formula & symmetry & system & theory & remark & A_iso(¹⁸³W) [MHz] \\
\hline
4H-SiC & P63mc & W_i center, 4H polytype, charge +3, spin 1/2, about Cs symmetry, nucleus: W with 6 C at 1.98 to 2.48 Å and 5 Si at 2.25 to 2.50 Å, part of the defect and with the most spin & HSE06 & transition-metal guests' couplings missed their lab check; much of the isotropic part may be the PAW potential's error; the PAW potential made test molecules' isotropic parts too large; the orbital term is left out, and may be large; the isotropic part lacks core polarization; in a test radical the isotropic part was over 25% off the all-electron value & -79.6 \\